Simulation summary

Experiment gives MoGe2 (I4/mmm) a = 3.31 Å (MoSi2 type, high-temperature phase). r²SCAN gives beta-MoGe2 [I4/mmm] an a-axis lattice constant of 3.319 Å and a c-axis length of 8.195 Å. r²SCAN predicts that Si substituting for Ti in δ′-dititanium nitride (Si doping level: 12.5%) has an a-axis lattice constant of 4.114 Å, a c-axis length of 8.560 Å, an avg. dopant–NN distance (3 neighbors) of 2.018 Å and a volume change per atom of -3.997 %. r²SCAN predicts that Nb10Mo [C2/m] has an a-axis lattice constant of 13.47 Å, a lattice constant b of 4.643 Å and a c-axis length of 7.195 Å. r²SCAN predicts that Sn substituting for Y in M-yttrium orthotantalate (sublattice concentration 1/4) has an a-axis lattice constant of 6.958 Å, a lattice constant b of 10.99 Å, a c-axis length of 5.030 Å, an avg. dopant–NN distance (8 neighbors) of 2.381 Å and a volume change per atom of -0.127 %. rVV10 predicts that Ta substituting for Nb (site 3 of 3) in niobium tungsten sulfide Nb₃WS₈ [#8] (sublattice concentration 1/12) has an a-axis lattice constant of 5.772 Å, a lattice constant b of 3.332 Å, a c-axis length of 24.49 Å, an avg. dopant–NN distance (6 neighbors) of 2.486 Å and a volume change per atom of 0.150 %. r²SCAN predicts that Pb substituting for Ge in Ge₂N₂O [#36] (sublattice concentration 1/12) has an a-axis lattice constant of 9.448 Å, a lattice constant b of 5.823 Å, a c-axis length of 5.182 Å, an avg. dopant–NN distance (4 neighbors) of 2.087 Å and a volume change per atom of 3.269 %. r²SCAN gives the indium gallium aluminum antimonide In₂Ga₃AlSb₆ [#6] an a-axis lattice constant of 7.692 Å, a lattice constant b of 4.437 Å and a c-axis length of 10.88 Å. r²SCAN predicts that P substituting for Sb (4-fold site) in barium magnesium copper antimonide Ba₃Mg₂Cu₂Sb₄ [#164] (sublattice concentration 1/16) has an a-axis lattice constant of 4.658 Å, a c-axis length of 17.69 Å, an avg. dopant–NN distance (4 neighbors) of 2.659 Å and a volume change per atom of -1.330 %. r²SCAN predicts that As substituting for Se (site 1 of 3) in lanthanum copper tin selenide La₃CuSnSe₇ [#173] (sublattice concentration 1/14) has an a-axis lattice constant of 10.74 Å, a c-axis length of 6.401 Å, an average distance from the dopant site to its nearest neighbor of 2.477 Å and a volume change per atom of -0.160 %. r²SCAN predicts that Li substituting for Cu (site 2 of 3) in TiCuAl intermetallic [#38] (sublattice concentration 1/12) has an a-axis lattice constant of 8.087 Å, a lattice constant b of 5.065 Å, a c-axis length of 8.549 Å, an avg. dopant–NN distance (6 neighbors) of 2.509 Å and a volume change per atom of 0.596 %. PBEsol gives In₂CuCl₂Br₂ [#139] an a-axis lattice constant of 4.681 Å, a c-axis length of 15.86 Å, a density of 5.008 g/cc, a mean NN distance of 2.638 Å and an In–neighbour distance averaged over the 9 closest atoms of 3.254 Å. r²SCAN predicts that vanadium substituting for Zn (4-fold site) in zinc molybdenum oxide Zn₂Mo₃O₈ [#186] (sublattice concentration 1/4) (remark: doubtful: a label or description may not fit the structure that was computed) has an a-axis lattice constant of 5.749 Å, a c-axis length of 10.47 Å, an avg. dopant–NN distance (4 neighbors) of 1.861 Å and a volume change per atom of 0.124 %. r²SCAN gives ZrPdAg [P63/mmc] an a-axis lattice constant of 4.748 Å and a c-axis length of 5.556 Å. HSE06 gives monoclinic lithium barium orthophosphate an a-axis lattice constant of 5.134 Å, a lattice constant b of 8.875 Å and a c-axis length of 8.681 Å. r²SCAN gives Mg substituting for Si in Fe₅B₂Si [#140] (sublattice concentration 1/4) an a-axis lattice constant of 5.569 Å, a c-axis length of 10.34 Å, an avg. dopant–NN distance (10 neighbors) of 2.477 Å and a volume change per atom of 1.761 %. r²SCAN predicts that Ag substituting for Zn in Sc₄ZrZn intermetallic [#123] (sublattice concentration 1/4) has an a-axis lattice constant of 3.258 Å, a c-axis length of 12.87 Å, an avg. dopant–NN distance (8 neighbors) of 2.902 Å and a volume change per atom of 0.587 %.